formula, case, method, remark, ΔE‡ measured from the separated reactants [eV]
single-silanol-terminated (101) surface of α-cristobalite SiO2 with a hydroxyl density of 4.9 nm⁻², "etch step (*O)3Sn(OH) + HF(g) + H2O(g) → (*O)3SnF + H2O(g) + H2O(g) (HF replacing OH, with H2O as the proton's relay; Sn in place of the reacting Si atom), 1.63 nm² cell", RPBE//r2SCAN+rVV10, r2SCAN+rVV10 missed its lab check on barriers; a barrierless path may exist; a higher saddle may lie on the way; the saddle covers only a later part of the step, -0.62